DFT results

Task: estimate the r²SCAN with spin–orbit coupling result for ScVFe in Imma, no. 74.
Answer: magnetic anisotropy energy density 0.17 MJ/m³ and magnetocrystalline anisotropy energy 0.025 meV per magnetic atom

Q: What does r²SCAN+rVV10 give for RbTc3Br10 in C2/m, no. 12?
A: The n(Rb 4p) per atom summed over filled states is 6.0, the mean energy of the filled rubidium 4p states measured from the valence band edge is -9.64 eV, the n(Tc 4d) per atom summed over filled states is 5.6, the mean energy of the filled technetium 4d states measured from the valence band edge is -3.01 eV, the n(Br 4p) per atom summed over filled states is 5.3 and the mean energy of the filled bromine 4p states measured from the valence band edge is -2.44 eV.

Q: What does r2SCAN meta-GGA give for La4Rh3Zn in Pmm2, no. 25?
A: The enthalpy of formation is -0.67 eV/atom.

Task: estimate the r²SCAN+rVV10 result for C22H24S2 in P-1, no. 2.
Answer: conduction-band density-of-states effective mass 5.4 m_e, NC (300 K) 3.1e+20 cm⁻³, energy separation to the next conduction band 0.57 eV, mh* 3.6 m_e, mdh* 7.1 m_e and valence-band effective DOS at 300 K 4.8e+20 cm⁻³

Q: What does r2SCAN meta-GGA give for Zr6MoPd in I4/mmm, no. 139?
A: The magnitude of CQ(Pd) is 58.1 MHz and the highest-frequency Pd NQR line is 17.4 MHz.

Q: What does r²SCAN+rVV10 give for MgIrBr6 in C2/m?
A: The principal component of the electric field gradient at the magnesium site is 0.34 ×10²¹ V/m², the Mg-site field-gradient asymmetry parameter is 0.96, the magnitude of CQ(Mg) is 1.64 MHz and the highest-frequency Mg NQR line is 0.436 MHz.

Q: What does r2SCAN meta-GGA give for GdCu2ScO2Se2 in P4mm?
A: The principal component of the electric field gradient at the oxygen site is -2.04 ×10²¹ V/m², the O-site field-gradient asymmetry parameter is 0.44, the magnitude of CQ(O) is 1.26 MHz and the highest-frequency O NQR line is 0.366 MHz.

Task: estimate the r2SCAN meta-GGA result for ScMgAu2 in Fm-3m, no. 225.
Answer: bulk elastic modulus 106 GPa

Q: What does r2SCAN meta-GGA give for Dy2OS2 in Pnma, no. 62?
A: The effective mass of electrons along the crystallographic b axis is 0.27 m_e, the me*[001] is 0.76 m_e and the electron effective mass along the a axis is 1.3 m_e.

Task: estimate the r2SCAN meta-GGA result for La4FeZn3 in P4/mmm, no. 123.
Answer: n(La 5d) per atom summed over filled states 2.6, EF-referenced center of mass of the occupied La 5d partial DOS -1.59 eV, n(La 4f) per atom summed over filled states 0.2, EF-referenced center of mass of the occupied La 4f partial DOS -0.97 eV, n(Fe 3d) per atom summed over filled states 6.6 and EF-referenced center of mass of the occupied Fe 3d partial DOS -2.68 eV

Q: What does r2SCAN meta-GGA give for Sr2Ir4SnGe3 in P-4m2, no. 115?
A: The cell volume per atom is 19.6 Å³/atom.

Task: estimate the r²SCAN+rVV10 result for KH2At in P2_1/m, no. 11.
Answer: mh* (∥ a) 0.67 m_e and hole mass along the b-axis 3.2 m_e